Computed values

Calculations on orthorhombic yttrium orthoferrite (space group Pnma) with RPBE yield a highest phonon at Γ with LO-TO splitting of 543 cm⁻¹.
Calculations on rock-salt HfC (space group Fm-3m) with BEEF-vdW yield a formation energy of -0.92 eV per atom. Experimentally, it has a formation enthalpy of -226 kJ/mol (298 K).